formula; symmetry; case; theory; volume per atom [Å³/atom]
Cd2SSe3Zn2; P3m1; -; DFT-r2SCAN; 24.8
CoRh4Zr5; P4/mmm; -; DFT-PBEsol; 16.9
In2Ti5; C2/m; -; DFT-PBEsol; 17.6
Rh2ZnPdBi8; Cmmm; -; PET-OMAD-S (machine-learned potential); 25.5
Au3CrPd4; I4/mmm; no spin; DFT-PBEsol; 15.0
Ga3Al3As2Sb4; P3m1; -0.8% biaxial strain in the (10-10) plane; DFT-PBEsol; 26.7
Mg3In2O6; R3m; -; DFT-r2SCAN; 12.7
PbYZn; P63/mmc; -; DFT-PBEsol; 23.3